First-principles data

Sn2AgMgSr (I-4m2), -3% strain applied along the [001] axis by HSE03 (remark: doubtful) => ΔE vs. the undeformed cell 6.540 meV per atom
hexagonal LiO (P6_3/mmc) by LDA => formation enthalpy -1.74 eV per atom; vs expt.: formation enthalpy = -1.644 eV/atom (298.15 K)